Calculated properties

We ran r²SCAN on Zr3In7 [C2/m] and found that its volume per atom is 22.2 Å^3/atom. When Sc2Rh5Te [Pbam] is calculated with r²SCAN, the reflectance at a wavelength of 450 nm is 54 %, the reflectance at a wavelength of 550 nm is 59 %, the reflectance at a wavelength of 633 nm is 58 % and the reflectance at a wavelength of 650 nm is 58 %. When CeCI [C2/m] is calculated with r2SCAN+rVV10, the closest C–C contact distance is 1.34 Å, the nearest-neighbour bond length d(Ce–C) is 2.41 Å and the nearest-neighbour bond length d(Ce–I) is 3.21 Å. When Pd8Si2As [C2/m] is calculated with r²SCAN, the stiffness matrix element C44 is 71.6 GPa, the stiffness matrix element C55 is 30.3 GPa, the stiffness matrix element C66 is 60.3 GPa, the stiffness matrix element C15 is -16.7 GPa, the stiffness matrix element C25 is 5.2 GPa and the stiffness matrix element C35 is 3.3 GPa. When YbCuPb [P63/mmc] is calculated with r²SCAN, the interband contribution to ε_2 at 3 eV is 9.2 and the interband contribution to ε_2 at 5 eV is 8.2. We ran r2SCAN+rVV10 on Cs2TlCu2Br7 [I4/mmm] and found that its formation energy per atom is -1.06 eV per atom. When CeVO4F [C2/m] is calculated with r²SCAN, the electron band mass is 50.00 m_e. When La2Pd5Al3 [Ibam] is calculated with r²SCAN, the real permittivity ε′ at 633 nm is -6.8 and the imaginary part of the dielectric function at 633 nm is 16. We ran r²SCAN on Ti2FeIn [P4/mmm] and found that its PDOS(E_F) of titanium 3d orbitals per eV per atom of Ti is 0.79, its PDOS(E_F) of iron 3d orbitals per eV per atom of Fe is 0.34, its PDOS(E_F) of indium 5s orbitals per eV per atom of In is 0.018 and its PDOS(E_F) of indium 5p orbitals per eV per atom of In is 0.15. We ran HSE06 on BaCu4Sb2 [R-3m] and found that its calculated E_gap is 0.00 eV. We ran HSE06 on Tl2Sc2SnS6 [C2/m] and found that its calculated E_gap is 1.22 eV. When stage-2 LiC12 is calculated with r2SCAN+rVV10, the PDOS(E_F) of carbon 2p orbitals per eV per atom of C is 0.13. We ran r²SCAN on Mn5Pd4Pt [Pmmm] and found that its ħω_p is 2.65 eV, its RMS Fermi velocity is 5.99 ×10⁵ m/s, its product of resistivity and mean free path is 45.2 ×10⁻¹⁶ Ω m², its smallest principal plasma frequency is 2.53 eV, its highest plasma frequency ω_p in any direction is 2.84 eV and its figure of merit ρλ along the optimal transport axis is 38.6 ×10⁻¹⁶ Ω m². We ran r²SCAN on Ba3ScIn4 [P4/mmm] and found that its hyperbolic bandwidth is 0.00 eV and its mean imaginary dielectric constant ε₂ due to interband transitions at wavelengths of 800 to 2500 nm is 30. When VRu2Rh5 [Fmm2] is calculated with r²SCAN, the V 3d orbital occupancy per atom is 3.8, the band center ε_3d − E_F of occupied V states is -2.39 eV, the Ru 4d orbital occupancy per atom is 7.2, the band center ε_4d − E_F of occupied Ru states is -3.21 eV, the Rh 4d orbital occupancy per atom is 8.2 and the band center ε_4d − E_F of occupied Rh states is -3.46 eV. We ran r2SCAN+rVV10 on Rb6AuBr5 [C2/m] and found that its Rb 4p orbital occupancy per atom is 6.0, its occupied Rb 4p band center relative to the valence band maximum is -9.55 eV, its Au 5d orbital occupancy per atom is 10, its occupied Au 5d band center relative to the valence band maximum is -0.85 eV, its Br 4p orbital occupancy per atom is 5.8 and its occupied Br 4p band center relative to the valence band maximum is -1.23 eV. When AgSb3 [R-3m] is calculated with r2SCAN+rVV10, the incompressibility is 70 GPa. When Mg2PtCu [I-4m2] is calculated with r²SCAN, the interband contribution to ε_2 at 3 eV is 9.1 and the interband contribution to ε_2 at 5 eV is 5.9. We ran r²SCAN on BaRhSbO6 [P312] and found that its electric field gradient V_zz at Ba is -8.41 ×10²¹ V/m², its asymmetry parameter of the electric field gradient at Ba is 0.00, its magnitude of C_Q(Ba) is 48.0 MHz, its highest nuclear quadrupole resonance frequency of barium is 24.0 MHz, its electric field gradient V_zz at Rh is -19.1 ×10²¹ V/m² and its asymmetry parameter of the electric field gradient at Rh is 0.00. When KSr2SbCl8 [P2/m] is calculated with r2SCAN+rVV10, the electron band mass is 1.30 m_e. We ran r2SCAN+U on Li3FeRhO5 [P-1] and found that its separation of the two highest valence bands in the VBM spin channel is 0.00 eV. We ran r²SCAN on KYF4 [P31] and found that its B/G is 2.09, its P-wave velocity V_P is 5.07 km/s, its S-wave velocity V_S is 2.74 km/s, its Debye sound velocity v_D is 3.06 km/s, its Debye temperature T_D is 361 K and its minimum lattice thermal conductivity is 0.92 W/(m K). When K2PtTeSe [Imm2] is calculated with r2SCAN+rVV10, the m*_DOS (electrons) is 2.2 m_e, the conduction-band effective DOS at room temperature is 8.1e+19 cm^-3, the energy of the next conduction band above the lowest one is 2.20 eV, the hole mass is 1.6 m_e, the density-of-states mass m_d* for holes is 2.7 m_e and the 300 K effective density of valence-band states N_V is 1.1e+20 cm^-3. We ran r²SCAN on TaNiCu [P-6m2] and found that its interband contribution to ε_2 at 0.5 eV is 35, its interband contribution to ε_2 at 0.75 eV is 18, its interband contribution to ε_2 at 1 eV is 17, its interband contribution to ε_2 at 1.25 eV is 23, its interband contribution to ε_2 at 1.5 eV is 24 and its interband contribution to ε_2 at 2 eV is 31.